Calculated properties

bismuth gallium oxide (BiGaO3) [#54], 4f7/2 core orbital of bismuth / hybrid DFT (HSE06) / EB referred to the valence-band maximum (VBM): 155.67 eV
CuGa3P2Se2 [P-4m2], Se 3d5/2 core level / hybrid DFT (HSE06) / EB referred to the valence-band maximum (VBM): 53.43 eV
beta-MoSi2, 2p core orbital of silicon, reference: silicon, in space group 227 / DFT (r2SCAN) / EB referred to the valence-band maximum (VBM): 100.11 eV / XPS binding energy shift: 1.32 eV / initial-state contribution to the core-level shift: 1.47 eV / core-hole screening contribution to the binding energy shift: -0.16 eV
rankinite (Ca3Si2O7), 2p core orbital of silicon, reference: silicon, in space group 227 / DFT (r2SCAN) / EB referred to the valence-band maximum (VBM): 99.11 eV / XPS binding energy shift: 0.32 eV / initial-state contribution to the core-level shift: -1.99 eV / core-hole screening contribution to the binding energy shift: 2.31 eV
gallium aluminum oxide (Ga3AlO6) [#2], 2p3/2 core orbital of aluminum / hybrid DFT (HSE06) / EB referred to the valence-band maximum (VBM): 71.07 eV
calcium vanadium oxide (CaV4O9) [#85], 1s core orbital of oxygen, reference: IrO2, in space group 136 / DFT (r2SCAN) / EB referred to the valence-band maximum (VBM): 530.22 eV / XPS binding energy shift: 0.22 eV / initial-state contribution to the core-level shift: -1.09 eV / core-hole screening contribution to the binding energy shift: 1.32 eV
delafossite AgRhO2 [R-3m], O 1s core level, reference: IrO2, in space group 136 / DFT (r2SCAN) / EB referred to the valence-band maximum (VBM): 529.79 eV / XPS binding energy shift: -0.21 eV / initial-state contribution to the core-level shift: -0.51 eV / core-hole screening contribution to the binding energy shift: 0.30 eV
CdCN2 [#166], 3d5/2 core orbital of cadmium / hybrid DFT (HSE06) / EB referred to the valence-band maximum (VBM): 401.42 eV